O on 2 ML Sc/Zr(0001) by BEEF-vdW (Quantum ESPRESSO, free layers: 2, k points: 12, layers: 4) => oxygen adsorption energy (θ = 1/4 ML) -6.23 eV
oxygen on a monolayer of Ir on Os on Ir(111) at +1% strain by BEEF-vdW (Quantum ESPRESSO, free layers: 2, k points: 12, layers: 4) => oxygen adsorption energy (θ = 1/4 ML) -1.44 eV, adsorbate-induced work function change at 1/4 ML 0.61 eV
oxygen on the (0001) face of rhenium subjected to -1% strain by the mean of r²SCAN and BEEF-vdW => oxygen adsorption energy (θ = 1/4 ML) -3.49 eV, differential adsorption energy of oxygen on going from 1/4 to 1/2 monolayer -3.36 eV, adsorbate-induced work function change at 1/4 ML 0.16 eV, wavenumber of the perpendicular mode of adsorbed O at 1/4 ML 556 cm⁻¹, energy cost of switching the first and second atomic layers with O on the surface 0.00 eV atom⁻¹
oxygen on the (0001) face of cobalt subjected to +3% strain by r²SCAN (VASP, four layers) => oxygen adsorption energy (θ = 1/4 ML) -2.88 eV, adsorbate-induced work function change at 1/4 ML 0.52 eV
O_ads on Ru(0001) covered with one monolayer of Cu (strain = +3%) by the mean of r²SCAN and BEEF-vdW => oxygen adsorption energy (θ = 1/4 ML) -1.98 eV, differential adsorption energy of oxygen on going from 1/4 to 1/2 monolayer -1.00 eV, differential O chemisorption energy (1/2 → 1 ML) 0.39 eV, energy cost of switching the first and second atomic layers with O on the surface 0.29 eV atom⁻¹
O on 2 ML Pt/Zn(0001) under +1.4% strain by BEEF-vdW (Quantum ESPRESSO, free layers: 2, k points: 12, layers: 4) => oxygen adsorption energy (θ = 1/4 ML) -0.68 eV
oxygen on a monolayer of Al on Mo(110) at -2.8% strain by the mean of r²SCAN and BEEF-vdW => oxygen adsorption energy (θ = 1/4 ML) -4.43 eV, differential adsorption energy of oxygen on going from 1/4 to 1/2 monolayer -4.11 eV, differential O chemisorption energy (1/2 → 1 ML) -4.82 eV, adsorbate-induced work function change at 1/4 ML 0.26 eV, wavenumber of the perpendicular mode of adsorbed O at 1/4 ML 479 cm⁻¹, energy cost of switching the first and second atomic layers with O on the surface 0.72 eV atom⁻¹
oxygen on a monolayer of Co on Cu on Ni(111) at -2% strain by the mean of r²SCAN and BEEF-vdW => oxygen adsorption energy (θ = 1/4 ML) -2.59 eV, differential adsorption energy of oxygen on going from 1/4 to 1/2 monolayer -1.64 eV, differential O chemisorption energy (1/2 → 1 ML) -0.95 eV, adsorbate-induced work function change at 1/4 ML 0.37 eV, wavenumber of the perpendicular mode of adsorbed O at 1/4 ML 513 cm⁻¹, energy cost of switching the first and second atomic layers with O on the surface 0.43 eV atom⁻¹
chemisorbed O on 1 ML of Pt on Ag-covered Pd(111) by BEEF-vdW (VASP, cutoff ev: 600, free layers: 3, k points: 12, layers: 6, spin orbit: False) => oxygen adsorption energy (θ = 1/4 ML) -0.94 eV, wavenumber of the perpendicular mode of adsorbed O at 1/4 ML 443 cm⁻¹
O_ads on Os(0001) covered with one monolayer of Rh (strain = +1.6%) by HSE06 (VASP, free layers: 2, k points: 12, layers: 4) => oxygen adsorption energy (θ = 1/4 ML) -1.68 eV, adsorbate-induced work function change at 1/4 ML 1.25 eV
oxygen on the (111) face of silver subjected to -2% strain by HSE06 (VASP, free layers: 2, layers: 4) => oxygen adsorption energy (θ = 1/4 ML) 0.03 eV, adsorbate-induced work function change at 1/4 ML 1.4 eV
oxygen adsorbed on a single atomic layer of ruthenium over platinum on palladium (111) subjected to +0.8% strain by BEEF-vdW (VASP, free layers: 2, k points: 12, layers: 4) => oxygen adsorption energy (θ = 1/4 ML) -3.02 eV
chemisorbed oxygen on W/Tc(0001) capped with one monolayer of Tc (+7.5% strain) by PET-MAD (a learned potential) => oxygen adsorption energy (θ = 1/4 ML) -4.69 eV, differential adsorption energy of oxygen on going from 1/4 to 1/2 monolayer -4.62 eV, differential O chemisorption energy (1/2 → 1 ML) -3.85 eV, wavenumber of the perpendicular mode of adsorbed O at 1/4 ML 485 cm⁻¹
oxygen on Cu(111) at +6.5% strain by the mean of r²SCAN and BEEF-vdW => oxygen adsorption energy (θ = 1/4 ML) -1.87 eV, adsorbate-induced work function change at 1/4 ML 0.96 eV, energy cost of switching the first and second atomic layers with O on the surface 0.00 eV atom⁻¹
oxygen on the (0001) face of titanium subjected to +1% strain by HSE06 (our DFT code) => oxygen adsorption energy (θ = 1/4 ML) -6.51 eV, adsorbate-induced work function change at 1/4 ML -0.33 eV
oxygen adsorbed on a single atomic layer of rhenium over iridium on palladium (111) subjected to -4.9% strain by PET-MAD (a learned potential) => oxygen adsorption energy (θ = 1/4 ML) -3.74 eV, differential adsorption energy of oxygen on going from 1/4 to 1/2 monolayer -3.82 eV, differential O chemisorption energy (1/2 → 1 ML) -3.48 eV, wavenumber of the perpendicular mode of adsorbed O at 1/4 ML 555 cm⁻¹